First-principles data

According to PBE, the matlockite-type SrFBr (1 0 0) surface (8.4 Å thin film) has an electron affinity of 1.69 eV.

At the PBE level, the (010) surface of gamma-Y2Si2O7 (space group P21/c) (5.4 Å film) shows an electron affinity of 2.37 eV.

At the revPBE+D3 level, the wurtzite zinc(II) sulfide (101̄0) surface (6.5 Å thin film) shows an electron affinity of 3.15 eV. Measurements on ZnS (phase not stated) find an electron affinity of 3.9 eV (300 K).

According to r2SCAN, the monoclinic disilver carbonate (0 0 1) surface (9.8 Å thin film) has an electron affinity of 4.98 eV.